Calculations on C20H19Br [Pc] with r2SCAN+rVV10 yield a carbon 2p occupation number per atom of 3.1, a hydrogen 1s occupation number per atom of 0.7, a H 1s-band center vs. VBM (occupied states) of -5.63 eV, a bromine 4p occupation number per atom of 5.1 and a Br 4p-band center vs. VBM (occupied states) of -2.66 eV. With r2SCAN, we obtain for MnRhIrGa [F-43m] a manganese 3d occupation number per atom of 5.5, an occupied Mn 3d band centre relative to EF of -3.00 eV, a rhodium 4d occupation number per atom of 8.4, an occupied Rh 4d band centre relative to EF of -2.88 eV, an iridium 5d occupation number per atom of 8.1 and an occupied Ir 5d band centre relative to EF of -3.12 eV. Calculations on IrPt2Cu [R-3m] with r2SCAN yield an iridium 5d occupation number per atom of 7.9, an occupied Ir 5d band centre relative to EF of -3.50 eV, a platinum 5d occupation number per atom of 8.9, an occupied Pt 5d band centre relative to EF of -3.77 eV, a copper 3d occupation number per atom of 9.7 and an occupied Cu 3d band centre relative to EF of -2.48 eV. Calculations on BaLuF5 [C2/c] with r2SCAN yield a barium 5p occupation number per atom of 5.9, a Ba 5p-band center vs. VBM (occupied states) of -8.71 eV, a lutetium 5d occupation number per atom of 1.0, a Lu 5d-band center vs. VBM (occupied states) of -2.61 eV, a lutetium 4f occupation number per atom of 14 and a Lu 4f-band center vs. VBM (occupied states) of -0.34 eV. With r2SCAN+rVV10, we obtain for InGaCl4 [Pnma] an indium 5s occupation number per atom of 2.0, an In 5s-band center vs. VBM (occupied states) of -1.54 eV, an indium 5p occupation number per atom of 0.6, a gallium 4s occupation number per atom of 0.8, a Ga 4s-band center vs. VBM (occupied states) of -8.61 eV and a gallium 4p occupation number per atom of 1.5. Calculations on Ba4BiSn3O12 [Im-3m] with r2SCAN yield a tin 5s occupation number per atom of 0.6, an occupied Sn 5s band centre relative to EF of -7.50 eV, a tin 5p occupation number per atom of 0.9, an occupied Sn 5p band centre relative to EF of -5.01 eV, an oxygen 2p occupation number per atom of 5.2 and an occupied O 2p band centre relative to EF of -3.07 eV. Calculations on CaIr6In6 [Immm] with r2SCAN yield an iridium 5d occupation number per atom of 8.1, an occupied Ir 5d band centre relative to EF of -2.51 eV, an indium 5s occupation number per atom of 1.1, an occupied In 5s band centre relative to EF of -6.17 eV, an indium 5p occupation number per atom of 2.1 and an occupied In 5p band centre relative to EF of -3.78 eV. With r2SCAN+rVV10, we obtain for La8SiBi5 [I-4] a lanthanum 5d occupation number per atom of 2.1, an occupied La 5d band centre relative to EF of -2.01 eV, a lanthanum 4f occupation number per atom of 0.1, an occupied La 4f band centre relative to EF of -1.57 eV, a silicon 3p occupation number per atom of 3.0 and an occupied Si 3p band centre relative to EF of -1.66 eV.